First-principles data

hybrid DFT (HSE06) run on wurtzite AlN, Ni on the Al site (Ni_Al), charge 0, spin 3/2, about C3v symmetry, nucleus: Al with 4 N at 1.88 to 1.90 Å, 3.11 Å from the atom with the most spin, mean of 6 alike finished: quadrupole coupling eQVzz/h of ²⁷Al = 1.44 MHz, field-gradient asymmetry η = 0.74, net spin on the atom (in its Voronoi cell) = 0.007 electrons, net p spin on the atom (in its PAW sphere) = 0.001 electrons, net d spin on the atom (in its PAW sphere) = 0.003 electrons
hybrid DFT (HSE06) run on θ-Al2O3 (C2/m), Ga on Al's site next to N on O's site, charge 0, spin 1/2, on the Al site with 4 O at a mean 1.77 Å and the O site with 3 Al at a mean 1.79 Å, about C1 symmetry, nucleus: Al with 5 O at 1.88 to 2.02 Å and 1 N at 1.90 Å, 1.9 Å from the atom with the most spin finished: quadrupole coupling eQVzz/h of ²⁷Al = -7.77 MHz, field-gradient asymmetry η = 0.58, net spin on the atom (in its Voronoi cell) = -0.002 electrons, net s spin on the atom (in its PAW sphere) = -0.003 electrons, net p spin on the atom (in its PAW sphere) = -0.004 electrons, net d spin on the atom (in its PAW sphere) = 0.001 electrons